Computed values

At the r2SCAN with semicore states level, a Ga atom (bonded to 4 O at 1.83 to 1.85 Å) in a-In–Ga–Zn–O with cation ratio In:Ga:Zn = 1:4:1 (quenched structure 7, no defects) (remark: such values missed their lab check; a learned potential made the glass) shows a quadrupole coupling C_Q of ⁷¹Ga of 17.6 MHz.
At the LAK on r2SCAN geometries level, a Ga atom (bonded to 4 O; 2.95 Å from the defect) at an O vacancy (charge +2; the missing O was bonded to 2 In, 1 Ga and 1 Zn; nearest metals In at 2.3 Å, Zn at 2.3 Å, In at 2.9 Å, Ga at 2.9 Å and Ga at 3.4 Å) in a-In–Ga–Zn–O with cation ratio In:Ga:Zn = 2:3:1 (remark: such values missed their lab check; a learned potential made the glass) shows a quadrupole coupling C_Q of ⁷¹Ga of -23.1 MHz.
According to LAK on r2SCAN geometries, a Ga atom (bonded to 5 O at 1.89 to 2.01 Å) in amorphous Ga-Zn-O with Ga:Zn = 5:1 (quenched structure 8, no defects) (remark: such values missed their lab check; a learned potential made the glass; the sign means little, as η is near 1) has a quadrupole coupling C_Q of ⁷¹Ga of 12.3 MHz.
According to r2SCAN, a Ga atom (bonded to 6 O; to 5 O without the defect; 3.67 Å from the defect) at an O vacancy with one H 2.4 Å away (charge -1; as H on metal; the missing O was bonded to 3 Ga; the metals nearest to the vacant site are Ga at 1.4 Å, Zn at 2.0 Å, Ga at 2.3 Å, Zn at 3.0 Å and Ga at 3.2 Å) in a-In–Ga–Zn–O with cation ratio In:Ga:Zn = 1:2:1 (remark: such values missed their lab check; a learned potential made the glass; metals trap two of the electrons, and in HSE06 such forms are almost never as stable as charge +1) has a quadrupole coupling C_Q of ⁷¹Ga of 16.1 MHz and a field-gradient asymmetry η of 0.46.
According to HSE06 on r2SCAN geometries, a Ga atom (bonded to 4 O; 3.68 Å from the defect) at an O vacancy (charge +2; the missing O was bonded to 3 Zn; nearest metals Zn at 2.1 Å, Zn at 2.7 Å, Zn at 2.7 Å, Ga at 3.2 Å and Zn at 3.3 Å) in amorphous Ga-Zn oxide (Ga:Zn = 1:2) (remark: such values missed their lab check; a learned potential made the glass; includes a lasting rearrangement of the glass) has a quadrupole coupling C_Q of ⁷¹Ga of 13.2 MHz.
At the LAK on r2SCAN geometries level, a Ga atom (bonded to 4 O; 3.41 Å from the defect) at an O vacancy holding one H (charge +1; as H on metal; the missing O was bonded to 3 Ga; nearest metals Ga at 2.0 Å, Ga at 2.0 Å, Ga at 2.2 Å, Ga at 3.1 Å and Ga at 3.3 Å) in Ga₂O₃ in the amorphous state (remark: such values missed their lab check; a learned potential made the glass) shows a quadrupole coupling C_Q of ⁷¹Ga of 19.6 MHz.
At the HSE06 on r2SCAN geometries level, a Ga atom (bonded to 4 O; 2.62 Å from the defect) at interstitial H (charge -1; as a hydroxyl; nearest metals Zn at 2.5 Å, Zn at 2.6 Å, Ga at 2.6 Å, Zn at 2.7 Å and Zn at 3.0 Å) in amorphous In-Ga-Zn oxide (In:Ga:Zn = 5:1:6) (remark: such values missed their lab check; a learned potential made the glass; it may ionize in a larger cell; metals trap two of the electrons, and in HSE06 such forms are almost never as stable as charge +1; includes a lasting rearrangement of the glass) shows a quadrupole coupling C_Q of ⁷¹Ga of 21.8 MHz.
At the HSE06 on r2SCAN geometries level, a Ga atom (bonded to 6 O; 3.62 Å from the defect) at an O vacancy (charge +2; the missing O was bonded to 3 Ga; nearest metals Ga at 1.9 Å, Ga at 1.9 Å, Ga at 2.0 Å, Ga at 3.5 Å and Ga at 3.6 Å) in amorphous In-Ga oxide (In:Ga = 1:5) (remark: such values missed their lab check; a learned potential made the glass) shows a quadrupole coupling C_Q of ⁷¹Ga of -21.8 MHz.
According to LAK on r2SCAN geometries, a Ga atom (bonded to 5 O at 1.82 to 2.29 Å) in amorphous In-Ga oxide (In:Ga = 1:2) (defect-free, quenched sample 3) (remark: such values missed their lab check; a learned potential made the glass; the sign means little, as η is near 1) has a quadrupole coupling C_Q of ⁷¹Ga of -23.6 MHz.
According to HSE06 on r2SCAN geometries, a Ga atom (bonded to 4 O; 3.10 Å from the defect) at interstitial H (charge -1; as H on metal; nearest metals In at 1.9 Å, In at 2.3 Å, Ga at 3.0 Å, Ga at 3.1 Å and In at 3.2 Å) in amorphous In-Ga-O with In:Ga = 2:1 (remark: such values missed their lab check; a learned potential made the glass; usually not the lowest form at this charge) has a quadrupole coupling C_Q of ⁷¹Ga of 22.7 MHz.
According to r2SCAN with semicore states, a Ga atom (bonded to 5 O at 1.87 to 2.02 Å) in a-In–Ga–Zn–O with cation ratio In:Ga:Zn = 1:3:2 (quenched structure 8, no defects) (remark: such values missed their lab check; a learned potential made the glass) has a quadrupole coupling C_Q of ⁷¹Ga of 10.6 MHz.
According to LAK on r2SCAN geometries, a Ga atom (bonded to 5 O at 1.86 to 2.03 Å) in amorphous Ga-Zn oxide (Ga:Zn = 2:1) (defect-free, quenched sample 4) (remark: such values missed their lab check; a learned potential made the glass) has a quadrupole coupling C_Q of ⁷¹Ga of -8.1 MHz.
At the LAK on r2SCAN geometries level, a Ga atom (bonded to 6 O at 1.93 to 2.16 Å) in amorphous In-Ga oxide (In:Ga = 3:1) (defect-free, quenched sample 8) (remark: such values missed their lab check; a learned potential made the glass) shows a quadrupole coupling C_Q of ⁷¹Ga of 20.1 MHz.
According to LAK on r2SCAN geometries, a Ga atom (bonded to 4 O; 2.95 Å from the defect) (the lower in coupling of 2 such) at an O vacancy (charge +2; the missing O was bonded to 1 In and 2 Ga; nearest metals Ga at 1.7 Å, In at 2.3 Å, Ga at 2.9 Å, Ga at 3.0 Å and In at 3.5 Å) in amorphous In-Ga-Zn oxide (In:Ga:Zn = 3:2:1) (remark: such values missed their lab check; a learned potential made the glass; the sign means little, as η is near 1) has a quadrupole coupling C_Q of ⁷¹Ga of -13.0 MHz.
According to r2SCAN, a Ga atom (bonded to 4 O; to 5 O without the defect; 2.38 Å from the defect) at an O vacancy (charge +2; the missing O was bonded to 1 Ga and 2 Zn; nearest metals Ga at 2.4 Å, Zn at 2.7 Å, Zn at 2.7 Å, Zn at 2.7 Å and Zn at 2.8 Å) in amorphous Ga-Zn oxide (Ga:Zn = 1:5) (remark: such values missed their lab check; a learned potential made the glass) has a quadrupole coupling C_Q of ⁷¹Ga of 19.5 MHz and a field-gradient asymmetry η of 0.38.
According to HSE06 on r2SCAN geometries, a Ga atom (neighbours O at 1.84, 1.87 and 1.87 Å; H at 1.67 Å; nearest metal Ga at 2.98 Å; 1.67 Å from the defect) at an O vacancy holding one H (charge +1; as H on metal; the missing O was bonded to 3 Ga; nearest metals Ga at 1.7 Å, Ga at 2.0 Å, Ga at 2.3 Å, Ga at 3.3 Å and In at 3.5 Å) in amorphous In-Ga-O with In:Ga = 1:1 (remark: such values missed their lab check; a learned potential made the glass) has a quadrupole coupling C_Q of ⁷¹Ga of -12.2 MHz and a field-gradient asymmetry η of 0.52.
According to LAK on r2SCAN geometries, a Ga atom (bonded to 4 O at 1.82 to 1.87 Å) in a-In–Ga–Zn–O with cation ratio In:Ga:Zn = 1:1:2 (quenched structure 8, no defects) (remark: such values missed their lab check; a learned potential made the glass) has a quadrupole coupling C_Q of ⁷¹Ga of -13.8 MHz.
At the r2SCAN with semicore states level, a Ga atom (bonded to 4 O at 1.79 to 1.92 Å) in amorphous Ga-Zn-O with Ga:Zn = 1:1 (quenched structure 6, no defects) (remark: such values missed their lab check; a learned potential made the glass) shows a quadrupole coupling C_Q of ⁷¹Ga of -27.4 MHz.
At the HSE06 on r2SCAN geometries level, a Ga atom (bonded to 4 O; 3.99 Å from the defect) at an O vacancy (charge 0; the missing O was bonded to 3 In and 2 Zn; nearest metals In at 1.5 Å, In at 2.3 Å, In at 2.4 Å, Zn at 2.4 Å and Zn at 2.5 Å) in amorphous In-Ga-Zn oxide (In:Ga:Zn = 4:1:1) (remark: such values missed their lab check; a learned potential made the glass) shows a quadrupole coupling C_Q of ⁷¹Ga of -26.2 MHz.
At the r2SCAN level, a Ga atom (with a share of the trapped electrons; neighbours O at 1.87, 1.88 and 1.91 Å; nearest metal In at 2.58 Å; 2.49 Å from the defect) at interstitial H (charge -1; as a hydroxyl; nearest metals Zn at 2.4 Å, Ga at 2.5 Å, Ga at 2.5 Å, Ga at 2.6 Å and Zn at 3.3 Å) in a-In–Ga–Zn–O with cation ratio In:Ga:Zn = 2:1:3 (remark: such values missed their lab check; a learned potential made the glass; metals trap two of the electrons, and in HSE06 such forms are almost never as stable as charge +1; includes a lasting rearrangement of the glass; the sign means little, as η is near 1) shows a quadrupole coupling C_Q of ⁷¹Ga of -14.4 MHz and a field-gradient asymmetry η of 0.97.